DFT results

According to LDA, Ca-doped polar orthorhombic HfO2 (Pca2₁) with Ca on 3.12% of cation sites and charge-compensating vacancies on 1.56% of O sites ((111) layer biaxially strained by 0%, one Hf31CaO63 quasirandom cell, no configurational averaging) (remark: not checked against measurements) has a mean static permittivity (at fixed strain) of 21.0, a static permittivity normal to the film (at fixed strain) of 21.4, a mean optical permittivity of 5.09, a static permittivity along the long axis a (at fixed strain) of 18.9, a static permittivity along b (at fixed strain) of 22.8 and a static permittivity along the polar axis c (at fixed strain) of 21.4. At the r2SCAN level, HfO2 in the monoclinic P21/c phase with cation-site fractions of 6.25% Al and 3.12% Ti and a compensating O-site vacancy fraction of 1.56% (σ = 0, single SQS configuration, Hf29Al2TiO63) shows a mean static permittivity (at fixed strain) of 18.3, a lowest principal static permittivity (at fixed strain) of 15.0, a middle principal static permittivity (at fixed strain) of 18.7 and a highest principal static permittivity (at fixed strain) of 21.2. According to PBEsol, P42/nmc-phase ZrO2 with 6.25% Al and 6.25% Sc cation substitution, compensated by vacancies on 3.12% of the O sites (σ = 0, single SQS configuration, Zr28Al2Sc2O62) (remark: the same calculation in r2SCAN+rVV10 missed its lab check; the tetragonal cell is distorted, and is tetragonal only on average) has a mean static permittivity (at fixed strain) of 34.0, a lowest principal static permittivity (at fixed strain) of 25.3, a middle principal static permittivity (at fixed strain) of 35.1 and a highest principal static permittivity (at fixed strain) of 41.6. At the r2SCAN+rVV10 level, tetragonal P42/nmc ZrO2 with Ti substituting 6.25% of the cations (epitaxially strained to the (111) plane of the polar phase at +3% biaxial strain, in its own lowest-energy orientation, single Zr30Ti2O64 SQS) (remark: this method missed its lab check; the tetragonal cell is distorted, and is tetragonal only on average) shows a mean static permittivity (at fixed strain) of 46.4, a static permittivity normal to the film (at fixed strain, with its fourfold axis at about 55° to the film's normal) of 29.4, a lowest principal static permittivity (at fixed strain) of 18.6, a middle principal static permittivity (at fixed strain) of 35.9 and a highest principal static permittivity (at fixed strain) of 84.8.